First-principles data

Formula  Space group  System  Theory  Remark  Wavenumber of the lowest-lying optical phonon at the Brillouin zone centre (negative if imaginary) [cm-1]
CuPt-ordered GaAlAs2  R3m  at 1.5 GPa  DFT-PBEsol  -  60.71
Hg1 Te2 Zn1  R3m  +2% biaxial strain in the (0001) plane  PET-OMAD-S (machine-learned potential)  -  26.25
Cu2 O1  Pn-3m  +2.25% shear strain between [001] and [110]  revPBE  -  45.89
Ba1 Ca1 O6 Ti2  Fm-3m  +1% biaxial strain in the (110) plane  DFT-PBEsol  -  -177.9
AlCu  R-3m  +2.4% uniaxial strain along [0001]  EAM (force field)  -  155.2
As2 Ge1 O1 Si1  P2_1  -  SevenNet-l3i5 (machine-learned potential)  doubtful: it relaxed to a cell whose proportions differ from the given one's by over 8%  34.98
Ge7 Si1  P3m1  -4.5% uniaxial strain along [0001]  Tersoff (force field)  -  68.93
Ge2Bi2S5  Cm  -  PET-MAD-S 1.6 (machine-learned potential)  -  -130.9